DFT results

We ran HSE06 on the (100) P1 Sb1 Sr3 surface (No. 62) (terminated by 2 Sr over Sb, from the bulk band edges) and found that its E_vac − E_CBM is 0.99 eV.

When the (001) La2 O12 S3 surface (No. 15) (terminated by half a layer of O over O, from the bulk band edges) is calculated with HSE06, the E_vac − E_CBM is 1.10 eV.

We ran r²SCAN on the (010) aeschynite-type CaTa₂O₆ surface (terminated by half a layer of CaO₂ over O, from the bulk band edges) and found that its E_vac − E_CBM is 3.07 eV.

We ran HSE06 on the (130) Al2 Ba1 N4 O4 Si3 surface (No. 36) (terminated by AlON₂ over Si, from the bulk band edges) and found that its E_vac − E_CBM is 1.67 eV.

In experiments on In2 O3 (Ia-3), the electron affinity is 4.45 eV. When the (100) In2 O3 surface (No. 60) (terminated by O over In, from the bulk band edges) is calculated with r²SCAN, the E_vac − E_CBM is 4.76 eV.

When the (103) kesterite Cu₂BeSnSe₄ surface (terminated by half a layer of Sn over Se, from the bulk band edges) is calculated with HSE06, the E_vac − E_CBM is 4.28 eV.

We ran r²SCAN on the (001) surface of BeCdSi2P4 (I-4) (ending in half a plane of P over CdSi, from the bulk band edges) and found that its E_vac − E_CBM is 4.22 eV.

We ran HSE06 on the (110) pyrite-type MgF₂ surface (terminated by F over Mg₂F₂, from the bulk band edges) and found that its E_vac − E_CBM is 0.85 eV.

When the (201̄) C₁₂H₉I₂N₃Pb surface (No. 9) (terminated by H over H and C₂HI, from the bulk band edges) is calculated with r²SCAN+rVV10, the E_vac − E_CBM is 3.58 eV.

When the (100) O8 Sr6 Ti1 surface (No. 225) (terminated by O over Sr₄O₂, from the bulk band edges) is calculated with HSE06, the E_vac − E_CBM is -0.16 eV.

When the (001) Se4 Te1 Zn5 surface (No. 119) (terminated by half a layer of Zn over Se, Zn, Se, Zn and Te, from the bulk band edges) is calculated with HSE06, the E_vac − E_CBM is 3.58 eV.

We ran r²SCAN on the (110) Ga2 Mg1 N4 Si1 surface (No. 121) (terminated by MgSiN₂ over N, from the bulk band edges) and found that its E_vac − E_CBM is 2.31 eV.

We ran r²SCAN on the (100) F5 K2 Pd1 Rb1 surface (No. 127) (terminated by K over 2 F, from the bulk band edges) and found that its E_vac − E_CBM is 2.84 eV.

When the (110) Ag2 Ga1 In1 Se4 surface (No. 82) (terminated by AgGaSe₂ over Se, from the bulk band edges) is calculated with HSE06, the E_vac − E_CBM is 4.85 eV.

When the (101) Cu2 Ge1 Mg1 Se4 surface (No. 121) (terminated by Cu over Se, from the bulk band edges) is calculated with HSE06, the E_vac − E_CBM is 4.87 eV.

When the (001) N6 Zn1 surface (No. 14) (terminated by N over N, N (out of 3 N), N, 2 N (out of 3 N), Zn and N, from the bulk band edges) is calculated with r²SCAN+rVV10, the E_vac − E_CBM is 3.51 eV.